Simulation summary

Calculations on the reaction OH* + PhPO3H2 → C6H6O3P* + H2O (PhPO3H2 = phenylphosphonic acid) on amorphous HfO2 with 6.7 OH per nm² (1.19 nm² cell, gas at 10 Pa) with transition-state theory on r2SCAN+rVV10 (remark: this method missed its lab check on sticking probabilities; no saddle was found; one patch of a glass that a learned potential made; other bonds change too; with estimated vibrations) yield a log₁₀ of the net reaction rate per surface site (s⁻¹) at 150 °C, side reactions ignored of 4.3, a log₁₀ of the net reaction rate per surface site (s⁻¹) at 250 °C, side reactions ignored of 4.1, a log₁₀ of the net reaction rate per surface site (s⁻¹) at 350 °C, side reactions ignored of 2.2 and a log₁₀ of the net reaction rate per surface site (s⁻¹) at 450 °C, side reactions ignored of 2.0. Calculations on the reaction [C5H14NSi]* + GaMe3 → Me* + [C5H14NSi]GaMe2* (GaMe3 = trimethylgallium) at a full inhibitor layer of (dimethylamino)trimethylsilane (bound by SiMe3(NMe2) → SiC5H14N* + ½ H2; 2.0 per nm²) on Mo (110), bare (cell footprint 1.54 nm², gas pressure set to 10 Pa) with transition-state theory on rev-vdW-DF2//r2SCAN+rVV10 (remark: not checked against measurements; from a constrained structure, not a true saddle; the product can fall back, so it assumes a further step that takes 1 s; with estimated vibrations) yield a log₁₀ of the net reaction rate per surface site (s⁻¹) at 150 °C, side reactions ignored of -16.9, a log₁₀ of the net reaction rate per surface site (s⁻¹) at 250 °C, side reactions ignored of -16.4 and a log₁₀ of the net reaction rate per surface site (s⁻¹) at 350 °C, side reactions ignored of -16.1. Calculations on the reaction N-H* + Hf(OtBu)4 → N-Hf(OtBu)3* + tBuOH (Hf(OtBu)4 = tetrakis(tert-butoxo)hafnium) on β-Si3N4(0001) with 6.0 × 10¹⁴ cm⁻² OH and 6.0 × 10¹⁴ cm⁻² NH (cell footprint 1.50 nm², gas pressure set to 10 Pa) with transition-state theory on r2SCAN+rVV10 (remark: this method missed its lab check on sticking probabilities; a higher saddle may lie on the way; the slab has a lower form; with estimated vibrations) yield a log₁₀ of the net reaction rate per surface site (s⁻¹) at 150 °C, side reactions ignored of -13.7, a log₁₀ of the net reaction rate per surface site (s⁻¹) at 250 °C, side reactions ignored of -12.4, a log₁₀ of the net reaction rate per surface site (s⁻¹) at 350 °C, side reactions ignored of -11.5 and a log₁₀ of the net reaction rate per surface site (s⁻¹) at 450 °C, side reactions ignored of -10.8. With transition-state theory on optB88-vdW//r2SCAN+rVV10, we obtain for the reaction O-H* + MoF6 → O-MoF5* + HF at a full inhibitor layer of trimethoxy(propyl)silane (bound by Si(nPr)(OMe)3 + H* → SiC5H13O2* + CH4O; 2.8 per nm²), less one molecule per cell, on a-SiO2 (4.1 OH/nm²) (cell footprint 1.45 nm², gas pressure set to 10 Pa) (remark: not checked against measurements; one patch of a glass that a learned potential made; the slab has a lower form; with estimated vibrations) a log₁₀ of the net reaction rate per surface site (s⁻¹) at 250 °C, side reactions ignored of -4.7, a log₁₀ of the net reaction rate per surface site (s⁻¹) at 400 °C, side reactions ignored of -3.7 and a log₁₀ of the net reaction rate per surface site (s⁻¹) at 550 °C, side reactions ignored of -3.1. With transition-state theory on optB88-vdW//r2SCAN+rVV10, we obtain for the reaction CoCp2 → C10H9Co* + H* (by C-H scission; CoCp2 = bis(cyclopentadienyl)cobalt) on bare W(110) (1.13 nm² cell, gas at 10 Pa) (remark: r2SCAN+rVV10 missed its lab check on sticking probabilities; assumes that the H is carried off; the adsorbed molecule has a nearly broken bond) a log₁₀ of the net reaction rate per surface site (s⁻¹) at 150 °C, side reactions ignored of -0.6, a log₁₀ of the net reaction rate per surface site (s⁻¹) at 250 °C, side reactions ignored of 2.2, a log₁₀ of the net reaction rate per surface site (s⁻¹) at 350 °C, side reactions ignored of 3.8 and a log₁₀ of the net reaction rate per surface site (s⁻¹) at 450 °C, side reactions ignored of 4.1. Calculations on the reaction O-H* + MoO2Cl2 → O-MoOCl2(OH)* on TiN(111) with θ(O) = 1 at the next N sites and θ(H) = 1/3 on top of the O (cell footprint 0.93 nm², gas pressure set to 10 Pa) with transition-state theory on r2SCAN+rVV10 (remark: this method missed its lab check on sticking probabilities; crowded by its periodic images; the adsorbed molecule is an ion; the product can fall back, so it assumes a further step that takes 1 s) yield a log₁₀ of the net reaction rate per surface site (s⁻¹) at 150 °C, side reactions ignored of 2.4, a log₁₀ of the net reaction rate per surface site (s⁻¹) at 250 °C, side reactions ignored of 0.6, a log₁₀ of the net reaction rate per surface site (s⁻¹) at 350 °C, side reactions ignored of -1.6 and a log₁₀ of the net reaction rate per surface site (s⁻¹) at 450 °C, side reactions ignored of -3.3. Calculations on the reaction [C6H5N]H* + Ta(NMe2)5 → [C6H5N]Ta(NMe2)4* + HNMe2 (Ta(NMe2)5 = pentakis(dimethylamido)tantalum) at a full inhibitor layer of aniline (bound by aniline → C6H6N* + ½ H2; 1.9 per nm²), less one molecule per cell, on bare Ru(0001) (1.57 nm² cell, gas at 10 Pa) with transition-state theory on rev-vdW-DF2//r2SCAN+rVV10 (remark: not checked against measurements; with estimated vibrations) yield a log₁₀ of the net reaction rate per surface site (s⁻¹) at 150 °C, side reactions ignored of -7.0, a log₁₀ of the net reaction rate per surface site (s⁻¹) at 250 °C, side reactions ignored of -7.0 and a log₁₀ of the net reaction rate per surface site (s⁻¹) at 350 °C, side reactions ignored of -7.0. With transition-state theory on HSE06-D3(BJ)//r2SCAN+rVV10, we obtain for the reaction O-H* + AlMe2(OiPr) → O-AlMe(OiPr)* + CH4 (AlMe2(OiPr) = isopropoxodimethylaluminium) at a full inhibitor layer of acetic acid (bound by AcOH + OH* → C2H3O2* + H2O; 5.4 per nm²), less one molecule per cell, on a-Al2O3 (7.2 OH/nm²) (cell footprint 1.11 nm², gas pressure set to 10 Pa) (remark: not checked against measurements; one patch of a glass that a learned potential made; the reference layer relaxed to a lower form; the slab has a lower form; with estimated vibrations) a log₁₀ of the net reaction rate per surface site (s⁻¹) at 150 °C, side reactions ignored of -5.4, a log₁₀ of the net reaction rate per surface site (s⁻¹) at 250 °C, side reactions ignored of -3.8 and a log₁₀ of the net reaction rate per surface site (s⁻¹) at 350 °C, side reactions ignored of -3.8.